tetragonal La5AgIn4 intermetallic (#123), (101) slab, 10.9 Å slab; HSE; E_vac − EF: 3.59 eV
tetragonal Cu2InBi2Se2O4 (#139), Sn incorporated on the Bi sublattice, 1 out of 8; r2SCAN+rVV10; length of lattice vector a: 3.793 Å; unit-cell edge length c: 24.50 Å; ⟨d⟩ from the doped site to its 4 NNs: 2.131 Å; relative variation of the volume per atom: -0.775 %
hexagonal MgYPd intermetallic (#189); LDA; mean density of states in a window of roughly ±0.4 eV centred on EF: 0.755 states/eV per atom
hexagonal Sr2Pt3Zn6 intermetallic (#189), (10-10) slab, 6.7 Å slab; SG4 (remark: doubtful); mean density of states in a window of roughly ±0.2 eV centred on EF: 0.423 states/eV per atom
scheelite-type barium tungstate (#88), Gd incorporated on the W sublattice, 1 out of 4; GGA-PBEsol; unit-cell edge length c: 12.53 Å; ⟨d⟩ from the doped site to its 4 NNs: 2.168 Å; relative variation of the volume per atom: 0.576 %
tetragonal Mg4PtCu intermetallic (#97), (100) slab, 9.6 Å slab; PET-OMat-S (machine-learned potential); surface energy per unit area: 1.07 J/m2
hexagonal tantalum nickel silicide (TaNiSi) (#189); r²SCAN; mean density of states in a window of roughly ±0.4 eV centred on EF: 0.636 states/eV per atom
tetragonal Mg4GaSn intermetallic (#123), (101) slab, 3.8 Å slab; GGA-PBEsol; mean density of states in a window of roughly ±0.2 eV centred on EF: 0.546 states/eV per atom